Simulation summary

transition-state theory on HSE06-D3(BJ)//r2SCAN+rVV10 run on β-Si3N4(0001) slab carrying 6.0 OH and 6.0 NH surface groups per nm², RuO4 adsorbed, slab cell with a surface area of 1.50 nm² (remark: not checked against measurements; the slab has a lower form) finished: Arrhenius activation energy of molecular desorption (250 °C) = 0.38 eV, log10 of the rate constant of molecular desorption in s⁻¹ (150 °C) = 10.8, log10 of the rate constant of molecular desorption in s⁻¹ (250 °C) = 11.7, log10 of the rate constant of molecular desorption in s⁻¹ (350 °C) = 12.2, log10 of the rate constant of molecular desorption in s⁻¹ (450 °C) = 12.6
transition-state theory on r2SCAN+rVV10 run on clean Ru(0001) surface, HfCl4 adsorbed on a full inhibitor layer of benzaldehyde (bound by benzaldehyde → C7H5O* + ½ H2; 2.5 per nm²), slab cell with a surface area of 1.57 nm² (remark: not checked against measurements; the inhibitors move aside, over an unknown barrier; with estimated vibrations) finished: Arrhenius activation energy of molecular desorption (250 °C) = 1.25 eV, log10 of the prefactor of molecular desorption in s⁻¹ (250 °C) = 17.6, log10 of the rate constant of molecular desorption in s⁻¹ (150 °C) = 2.7, log10 of the rate constant of molecular desorption in s⁻¹ (250 °C) = 5.6, log10 of the rate constant of molecular desorption in s⁻¹ (350 °C) = 7.5
transition-state theory on optB88-vdW//r2SCAN+rVV10 run on clean Cu(111) surface, bis(ethylcyclopentadienyl)ruthenium adsorbed on a full inhibitor layer of HCOOH (bound by HCOOH → CHO2* + ½ H2; 6.7 per nm²), slab cell with a surface area of 1.48 nm² (remark: not checked against measurements; with estimated vibrations) finished: Arrhenius activation energy of molecular desorption (250 °C) = 1.04 eV, log10 of the rate constant of molecular desorption in s⁻¹ (150 °C) = 5.9, log10 of the rate constant of molecular desorption in s⁻¹ (250 °C) = 8.3, log10 of the rate constant of molecular desorption in s⁻¹ (350 °C) = 9.8
transition-state theory on r2SCAN+rVV10 run on OH-terminated amorphous TiO2 (4.1 OH nm⁻²), tetrakis(dimethylamido)hafnium adsorbed on a full inhibitor layer of butylphosphonic acid (bound by BuPO3H2 + OH* → PC4H10O3* + H2O; 3.4 per nm²), slab cell with a surface area of 1.46 nm² (remark: not checked against measurements; one patch of a glass that a learned potential made; with estimated vibrations) finished: Arrhenius activation energy of molecular desorption (250 °C) = 0.90 eV, log10 of the prefactor of molecular desorption in s⁻¹ (250 °C) = 19.1, log10 of the rate constant of molecular desorption in s⁻¹ (150 °C) = 8.4, log10 of the rate constant of molecular desorption in s⁻¹ (250 °C) = 10.4, log10 of the rate constant of molecular desorption in s⁻¹ (350 °C) = 11.8